{"compound": "Ba3AlN3 (0001) surface", "space_group": "P6_3/m, no. 176", "system": "11.1 Å film", "method": "r2SCAN", "electron affinity [eV]": 1.97}
{"compound": "RbNa5As2 (010) surface", "space_group": "Immm, no. 71", "system": "8.9 Å film", "method": "r2SCAN", "electron affinity [eV]": 2.12}